First-principles data

According to r²SCAN+rVV10, a Br atom (bonded to Ga of the surface; accepting an H bond from O) of reacted HBr (split into Br (on Ga) and H (on O)) on a-InGaZnO4 functionalized with OH at 6.9 groups/nm² (0.86 nm⁻² coverage) (remark: one small patch, and a learned potential made the glass; the surface is metastable, as it has a lower form; other products may be lower) has a Br(adsorbate)-Ga(surface) bond distance of 2.35 Å, a H···A distance as acceptor A in O–H···A of 2.47 Å and a height along the surface normal, measured from the adsorbate-free slab's topmost heavy atom of 1.2 Å.